First-principles data

Within r²SCAN on HSE06 geometries, an Al atom occupying a Ga lattice site complexed with a Mg atom occupying a Ga lattice site (Al_Ga–Mg_Ga) in beta-Ga2O3 (charge 0, spin 1/2, on the Ga site with 6 O at a mean 2.00 Å and the Ga site with 6 O at a mean 2.00 Å, about C1 symmetry, nucleus: Ga with 4 O at 1.81 to 1.93 Å, 1.93 Å from the atom with the most spin) (remark: the isotropic part lacks core polarization; in a test radical the isotropic part was over 25% off the all-electron value) is found to have a ⁶⁹Ga isotropic hyperfine coupling of -71.8 MHz and a dipolar hyperfine coupling T(⁶⁹Ga) (A∥ = A_iso + 2T) of 1.87 MHz.
Within HSE06 hybrid DFT, an O atom occupying a P lattice site complexed with a Zn atom occupying a Ga lattice site (O_P–Zn_Ga) in zinc-blende GaP (F-43m) (charge -1, spin 1/2, about Cs symmetry, nucleus: Ga with 4 P at 2.36 to 2.37 Å, 3.94 Å from the atom with the most spin) (remark: this charge is never the stable one; the isotropic part lacks core polarization) is found to have a ⁶⁹Ga isotropic hyperfine coupling of 116 MHz and a dipolar hyperfine coupling T(⁶⁹Ga) (A∥ = A_iso + 2T) of 5.16 MHz.
A Li atom occupying a Ga lattice site complexed with a Mn atom occupying a Ga lattice site (Li_Ga–Mn_Ga) in alpha-GaN (charge -2, spin 2, about Cs symmetry, nucleus: Ga with 4 N at 1.91 to 1.95 Å, 3.22 Å from the atom with the most spin) was studied in PBEsol on HSE06 geometries (remark: the isotropic part lacks core polarization), where its ⁶⁹Ga isotropic hyperfine coupling equals 17.3 MHz and its dipolar hyperfine coupling T(⁶⁹Ga) (A∥ = A_iso + 2T) equals 0.96 MHz.
Within HSE06 hybrid DFT, interstitial W in zinc-blende GaAs (F-43m) (charge +1, spin 1/2, about C3v symmetry, nucleus: Ga with 4 As at 2.44 to 2.46 Å, 4.73 Å from the atom with the most spin, mean of 3 alike) (remark: the isotropic part lacks core polarization) is found to have a ⁶⁹Ga isotropic hyperfine coupling of 19.9 MHz and a dipolar hyperfine coupling T(⁶⁹Ga) (A∥ = A_iso + 2T) of 1.44 MHz.
Within PBEsol on HSE06 geometries, F on O's site next to Ga on Hf's site in HfZrO4 (Pc) (polar orthorhombic phase, Hf and Zr in alternate (001) planes, charge +1, spin 1/2, on the O site with 2 Hf and 1 Zr at a mean 2.11 Å, about C1 symmetry, nucleus: Ga with 5 O at 1.89 to 2.05 Å, part of the defect, 2.02 Å from the atom with the most spin) (remark: a lower, rearranged state exists; the isotropic part lacks core polarization) is found to have a ⁶⁹Ga isotropic hyperfine coupling of -74.4 MHz and a dipolar hyperfine coupling T(⁶⁹Ga) (A∥ = A_iso + 2T) of -0.84 MHz.